Calculated properties

* Ni-Cu compound Ni7Cu2 (No. 189), (10-10) surface, 17.6 Å film: HSE near-Fermi-level density of states (DOS, window half-width ≈ 0.2 eV) 0.308 states/eV per atom, spin polarisation of the electronic states near the Fermi level -26.18 %, largest atomic spin magnetic moment 1.013 Bohr magnetons
* GaAl4P4As (Imm2), (100) surface, 5.8 Å film: GGA-PBEsol electron affinity 5.2 eV
* GaF3 (gallium fluoride) (No. 167), (10-10) surface, 7.2 Å film: SevenNet-0 (machine-learned potential) E_surf 0.5 J/m²
* GaLaTeS (No. 6): PET-MAD-S 1.6+D3(BJ) (machine-learned potential) Debye temperature from elastic constants 224.8 K
* ScTiTaO6 (P42nm), (100) surface, 7.1 Å film: GAM IP 7.7 eV
* Cu2MoBr6 (copper molybdenum bromide) (No. 148), isolated sheet, 2 layers: HSE03 largest atomic spin magnetic moment 1.787 Bohr magnetons
* CeH2P2O6, La_Ce center in a sheet, 1 in 4: GGA-PBEsol computed largest energy gap near the Fermi level 1.492 eV, computed ε(lowest unoccupied) − ε(highest occupied) 0.000 eV
* WMn2 (Fd-3m): optB86b-vdW near-Fermi-level density of states (DOS, window half-width ≈ 0.4 eV) 1.306 states/eV per atom
* Ti2IrGe2 (titanium iridium germanide) (No. 12), Zn_Ge center (4-fold site), 1 in 12: GGA-PBEsol near-Fermi-level density of states (DOS, window half-width ≈ 0.4 eV) 0.663 states/eV per atom
* hexagonal perovskite Nb4Ba5O15, Ca_Nb center (3-fold site), 1 in 4: GGA-PBEsol net spin magnetic moment per cell 3 Bohr magnetons, largest atomic spin magnetic moment 0.586 Bohr magnetons
* Zr6AlGa2N3 (zirconium aluminum gallium nitride) (No. 12): GGA-PBEsol formation energy -1.2 eV/atom
* Th3P4-type Pa3As4, As_i^{0} center, 28-atom cell: r²SCAN near-Fermi-level density of states (DOS, window half-width ≈ 0.4 eV) 1.410 states/eV per atom
* VMoSb4 (vanadium molybdenum antimonide) (No. 8), Nb_Mo center, 1 in 6: GGA-PBEsol ΔE_sub -0.8 eV
* V-Pt compound VPt8 (No. 139), (110) surface, 11.7 Å film: HSE near-Fermi-level density of states (DOS, window half-width ≈ 0.2 eV) 0.778 states/eV per atom
* KCuH2 (potassium copper hydride) (No. 12), (110) surface, 12.5 Å film: HSE electron affinity 1.2 eV
* TaTe2, V substituting for Ta in a sheet, 1 in 12: mBEEF (remark: doubtful: the moment doesn't fit the electron count, so bands are partly filled on this k-mesh) net spin magnetic moment per cell 11.76 Bohr magnetons, largest atomic spin magnetic moment 1.991 Bohr magnetons